Sc2Co3Ga [R-3m, No. 166]
functional: r²SCAN
formation energy per atom: -0.39 eV/atom

MgNiIr [Imma, No. 74]
functional: r²SCAN
formation energy per atom: -0.27 eV/atom